Simulation summary

* amorphous SiO₂ surface with 4.1 OH nm⁻², etch step (*O)SiF3 + H2O(g) → *OH + SiF3(OH)(g) (H2O breaking the last Si-O back bond; once the site has reacted with 2 HF), initial first coordination shell of one Si: F at 1.57, 1.57, 1.57 Å and O at 1.59 Å, in-plane cell area 1.45 nm²: ωB97M-V//r2SCAN+rVV10 (remark: not checked against measurements; one patch of a glass that a learned potential made; one site of one small amorphous model; the surface is metastable, as it has a lower form) energy of adsorption before the reaction step (negative if bound) -0.80 eV, overall reaction energy, separated reactants to separated products 0.30 eV, energy of the separated products relative to the separated reactants, at the most favourable site found 0.23 eV, final-state energy before desorption, relative to the separated reactants -0.32 eV, product desorption energy 0.62 eV
* low-density a-InGaZnO₄ model with ρ = 5.53 g·cm⁻³, In atom (bonded to 5 O; to 6 O without the defect; 2.74 Å from the defect) at an O vacancy holding one H (charge -1; as H on metal; the missing O was bonded to 4 In; nearest metals In at 1.9 Å, In at 2.0 Å, In at 2.5 Å, In at 2.7 Å and Ga at 3.6 Å): LAK on r2SCAN geometries (remark: such values missed their lab check, which had only other elements; a learned potential made the glass; metals trap two of the electrons, and in HSE06 such forms are almost never as stable as charge +1; includes a lasting rearrangement of the glass) C_Q (e²qQ/h) of ¹¹⁵In 220 MHz